DFT results

crystal, symmetry, case, functional, result
Ba2CuO3, Immm, "-2.4% biaxial strain in the (001) plane, other dimensions held", PBEsol, theoretical bandgap 0.00 eV
ordered Mg₀.₅Zn₀.₅O, "P3m1, No. 156", [112̄0] axis strained uniaxially by +1.5%, rSCAN, CBM effective mass 0.28 m0
Nb-Rh-Al compound NbRh₂Al₅, "Cm, No. 8", -, PBEsol, formation energy -0.51 eV/atom
yttrium cobalt chromium oxide Y₂CoCrO₆, "R3̄, No. 148", -, r2SCAN-L, largest single-site spin moment (m_max) 2.639 μ_B